Simulation summary

gas-phase dissociative ionization e⁻ + WOCl4(OMe2) → WOCl3(OMe2) + Cl⁺ + 2 e⁻; B2GP-PLYP-D3(BJ)//ωB97X-D3(BJ) (remark: not checked against measurements); 0 K thermochemical threshold energy 15.63 eV
(110) MgF₂ surface, reaction Mg(HCOO)2* → Mg vacancy + Mg(HCOO)2(g) at a top Mg atom (originally bonded to 5 F), 1.58 nm² cell; rev-vdW-DF2//r2SCAN+rVV10 (remark: not checked against measurements; a state may be metastable); etch product desorption energy 4.66 eV
otherwise H-terminated Ge(110), reaction SiH3Cl(g) → SiH3* + Cl* (dissociative adsorption) at two bonded surface atoms (bare Ge and bare Ge), 1.36 nm² cell; transition-state theory on HSE06-D3(BJ)//r2SCAN+rVV10 with a CCSD(T) cluster correction (remark: r2SCAN+rVV10 missed its lab check on barriers); lg(r/s⁻¹) per free surface site, gas → TS, 1 Torr, 300 °C -0.4; lg(r/s⁻¹) per free surface site, gas → TS, 1 Torr, 400 °C -0.1; lg(r/s⁻¹) per free surface site, gas → TS, 1 Torr, 500 °C 0.2; log₁₀ of the first-order rate constant for reaction from the adsorbed state, in s⁻¹, at 300 °C 6.4; log₁₀ of the first-order rate constant for reaction from the adsorbed state, in s⁻¹, at 400 °C 7.2; log₁₀ of the first-order rate constant for reaction from the adsorbed state, in s⁻¹, at 500 °C 7.8
3C-SiC, Br_C center, charge +3; HSE06 (partly with r2SCAN force constants) + T-matrix (remark: not checked against measurements; the defect's scattering is probably a little low; a weak resonance can come from the cell's size; from a small supercell, whose images affect the defect strongly); phonon-scattering resonance frequency f_res 5.0 THz
amorphous InGaZnO₄ with a low mass density of 5.53 g cm⁻³, O atom (neighbours Zn at 1.93 Å (which has 4 O), Zn at 1.97 Å (4 O), Zn at 2.00 Å (4 O), Zn at 2.01 Å (5 O); 3.9 Å from the defect) at an O vacancy holding one H (charge -1; as H on metal; the missing O was bonded to 1 In, 2 Ga and 1 Zn; nearest metals Ga at 1.8 Å, In at 2.5 Å, Ga at 2.5 Å, Zn at 2.7 Å and Zn at 2.9 Å); LAK ΔSCF on r2SCAN geometries (remark: not checked against measurements; a learned potential made the glass; it may ionize in a larger cell; metals trap two of the electrons, and in HSE06 such forms are almost never as stable as charge +1; includes a lasting rearrangement of the glass; without the cell's charged background, about 0.2 eV higher per unit of positive charge); oxygen 1s core-level binding energy minus its mean value in the film without defects -0.54 eV
surface reaction MoO(OH)* + H* → MoO* + H₂O* on the Si-terminated Mo₅Si₃(110) surface; rev-vdW-DF2 (remark: this method missed its lab check; the saddle is only one stage's, and another may be higher; a lower path, on which other bonds change too, may exist; DFT didn't follow the whole path); energy barrier measured from the isolated adsorbed reactants 1.87 eV
ZrO₂ (P4₂/nmc), Arᵢ center; DD-RSH-CAM (remark: this charge state isn't settled); r_min(Ar–O), charge state q = -2 2.45 Å
gas-phase dissociative electron attachment e⁻ + ZnMe2(py) → ZnMe(py) + CH3⁻, py: pyridine; B2GP-PLYP-D3(BJ)//ωB97X-D3(BJ) (remark: not checked against measurements); 0 K thermochemical threshold energy 3.07 eV